Calculated properties

- CuSe (F-43m, cubic), (110) slab, 7.6-Å-thick slab: PBE+D3 theoretical band-gap energy 0.00 eV